Simulation summary

Crystal  Case  Functional  Remark  Result
Ge(111) with a single hydrogen atom chemisorbed on each first-layer germanium atom  etch step (*Ge)3GeH + N2O(g) → (*Ge)2GeH-O-*Ge + N2(g) (N2O inserting O into the Ge-Ge back bond), 1.25 nm² cell  transition-state theory on r2SCAN+rVV10  this method missed its lab check on barriers; a lower path may exist  log10 of the rate of crossing the barrier in s⁻¹ (from the gas at 1 Torr, per free site, 25 °C) -30.1; log10 of the rate of crossing the barrier in s⁻¹ (from the gas at 1 Torr, per free site, 250 °C) -15.6; log10 of the rate of crossing the barrier in s⁻¹ (from the gas at 1 Torr, per free site, 600 °C) -7.7; log10 of the rate constant of crossing the barrier in s⁻¹ (from the adsorbed state, 25 °C) -22.9
Si(110) with a single hydrogen atom chemisorbed on each first-layer silicon atom  etch step (*Si)(*SiH)2Si(OCH3) + HF(g) → (*Si)(*SiH)SiF(OCH3) + *SiH2 (HF breaking the Si-Si chain bond), 1.25 nm² cell  transition-state theory on HSE06-D3(BJ)//r2SCAN+rVV10 with a CCSD(T) cluster correction  r2SCAN+rVV10 missed its lab check on barriers  log10 of the rate of crossing the barrier in s⁻¹ (from the gas at 1 Torr, per free site, 25 °C) -27.5; log10 of the rate of crossing the barrier in s⁻¹ (from the gas at 1 Torr, per free site, 250 °C) -14.5; log10 of the rate of crossing the barrier in s⁻¹ (from the gas at 1 Torr, per free site, 600 °C) -7.5; log10 of the rate constant of crossing the barrier in s⁻¹ (from the adsorbed state, 25 °C) -21.5; log10 of the rate constant of crossing the barrier in s⁻¹ (from the adsorbed state, 250 °C) -6.9
β-ZrF₄ (-111) surface  ligand transfer F* + BBr3 → Br* + BFBr2, which hands Br to a top Zr atom (originally bonded to 6 F), 1.80 nm² cell  transition-state theory on HSE06-D3(BJ)//r2SCAN+rVV10  r2SCAN+rVV10 missed its lab check on barriers  log10 of the rate of crossing the barrier in s⁻¹ (from the gas at 1 Torr, per free site, 150 °C) 0.9; log10 of the rate of crossing the barrier in s⁻¹ (from the gas at 1 Torr, per free site, 250 °C) 0.8; log10 of the rate of crossing the barrier in s⁻¹ (from the gas at 1 Torr, per free site, 350 °C) 0.8; log10 of the rate constant of crossing the barrier in s⁻¹ (from the adsorbed state, 150 °C) 5.7; log10 of the rate constant of crossing the barrier in s⁻¹ (from the adsorbed state, 250 °C) 6.9; log10 of the rate constant of crossing the barrier in s⁻¹ (from the adsorbed state, 350 °C) 7.7
α-cristobalite SiO₂(101) slab with 4.9 single Si–OH groups per square nanometer of surface  reaction O-SiH2(SiH3)* + H2O → O-SiH2(OH)* + SiH4 (co-reactant's ligand exchange; following O-H* + Si3H8 → O-SiH2(SiH3)* + SiH4; the grafted Si is bonded to one O of the surface), 1.63 nm² cell  transition-state theory on RPBE//r2SCAN+rVV10  r2SCAN+rVV10 missed its lab check on barriers  log10 of the rate of crossing the barrier in s⁻¹ (from the gas at 1 Torr, per free site, 100 °C) -16.2; log10 of the rate of crossing the barrier in s⁻¹ (from the gas at 1 Torr, per free site, 200 °C) -12.6; log10 of the rate of crossing the barrier in s⁻¹ (from the gas at 1 Torr, per free site, 300 °C) -10.2; log10 of the rate of crossing the barrier in s⁻¹ (from the gas at 1 Torr, per free site, 400 °C) -8.6; log10 of the rate constant of crossing the barrier in s⁻¹ (from the adsorbed state, 100 °C) -8.9; log10 of the rate constant of crossing the barrier in s⁻¹ (from the adsorbed state, 200 °C) -4.6
NH₂/H-terminated AlN(10-10), with one NH₂ per surface Al and one H per surface N  reaction N-AlMe2* + NH2 → N-AlMe(NH2)* + Me (ligand's substitution by a radical; following N-H* + AlMe3 → N-AlMe2* + CH4; the grafted Al is bonded to one N and one NH2 of the surface), 0.93 nm² cell  transition-state theory on r2SCAN+rVV10  not checked against measurements  log10 of the rate of crossing the barrier in s⁻¹ (from the gas at 1 Torr, per free site, 100 °C) -6.7; log10 of the rate of crossing the barrier in s⁻¹ (from the gas at 1 Torr, per free site, 200 °C) -4.7; log10 of the rate of crossing the barrier in s⁻¹ (from the gas at 1 Torr, per free site, 300 °C) -3.4; log10 of the rate of crossing the barrier in s⁻¹ (from the gas at 1 Torr, per free site, 400 °C) -2.5; log10 of the rate constant of crossing the barrier in s⁻¹ (from the adsorbed state, 100 °C) -1.0; log10 of the rate constant of crossing the barrier in s⁻¹ (from the adsorbed state, 200 °C) 1.8
bare AlAs(001)-c(4×4)β  reaction HCl(g) → Cl* + H* (dissociative adsorption) at the two atoms of one dimer (bare As and bare As), the dimer is the middle one of its block, 1.28 nm² cell  transition-state theory on RPBE//r2SCAN+rVV10  r2SCAN+rVV10 missed its lab check on barriers  log10 of the rate of crossing the barrier in s⁻¹ (from the gas at 1 Torr, per free site, 400 °C) -4.9; log10 of the rate of crossing the barrier in s⁻¹ (from the gas at 1 Torr, per free site, 550 °C) -3.3; log10 of the rate of crossing the barrier in s⁻¹ (from the gas at 1 Torr, per free site, 700 °C) -2.3
amorphous Si₂N₂O surface bearing 1.7 NH₂ groups, 3.4 OH groups and 3.4 NH groups per square nanometer  etch step (*N)(*O)2SiF + H2O(g) → (*O)2SiF(OH) + *NH (H2O breaking the Si-N back bond), at the Si that starts bonded to F at 1.59, O at 1.62, O at 1.62 and N at 1.70 Å, whose 1.70 Å bond breaks, 1.18 nm² cell  transition-state theory on rev-vdW-DF2//r2SCAN+rVV10  r2SCAN+rVV10 missed its lab check on barriers; a lower path may exist; its edge-sharing tetrahedra may be unusually reactive; one patch of a glass that a learned potential made; one site of one small amorphous model; the path runs on past a lower adduct; the surface is metastable, as it has a lower form  log10 of the rate of crossing the barrier in s⁻¹ (from the gas at 1 Torr, per free site, 250 °C) -5.3; log10 of the rate of crossing the barrier in s⁻¹ (from the gas at 1 Torr, per free site, 600 °C) -2.3; log10 of the rate constant of crossing the barrier in s⁻¹ (from the adsorbed state, 25 °C) -12.2; log10 of the rate constant of crossing the barrier in s⁻¹ (from the adsorbed state, 250 °C) -1.6; log10 of the rate constant of crossing the barrier in s⁻¹ (from the adsorbed state, 600 °C) 4.1
InP(110) surface without adsorbates  reaction CBr4(g) → CBr3* + Br* (dissociative adsorption; CBr3 goes to the P atom and Br to the In atom) at two top atoms that face each other across a trough (bare In and bare P), 1.47 nm² cell  transition-state theory on rev-vdW-DF2//r2SCAN+rVV10  r2SCAN+rVV10 missed its lab check on barriers; its electronic state is in doubt  log10 of the rate of crossing the barrier in s⁻¹ (from the gas at 1 Torr, per free site, 400 °C) 1.4; log10 of the rate of crossing the barrier in s⁻¹ (from the gas at 1 Torr, per free site, 550 °C) 1.6; log10 of the rate of crossing the barrier in s⁻¹ (from the gas at 1 Torr, per free site, 700 °C) 1.8; log10 of the rate constant of crossing the barrier in s⁻¹ (from the adsorbed state, 400 °C) 8.4; log10 of the rate constant of crossing the barrier in s⁻¹ (from the adsorbed state, 550 °C) 9.4; log10 of the rate constant of crossing the barrier in s⁻¹ (from the adsorbed state, 700 °C) 10.1
SiC (4H polytype, (000-1) surface, each top C singly H-terminated)  etch step (*Si)3CH + CF3(g) → (*Si)3C• + CHF3(g) (CF3• taking H), 0.98 nm² cell  transition-state theory on RPBE//r2SCAN+rVV10  r2SCAN+rVV10 missed its lab check on barriers; on the hexagonally stacked one of this polytype's two terraces; semilocal DFT tends to lower or remove radicals' barriers  log10 of the rate of crossing the barrier in s⁻¹ (from the gas at 1 Torr, per free site, 25 °C) -1.1; log10 of the rate of crossing the barrier in s⁻¹ (from the gas at 1 Torr, per free site, 250 °C) 0.5; log10 of the rate of crossing the barrier in s⁻¹ (from the gas at 1 Torr, per free site, 600 °C) 1.5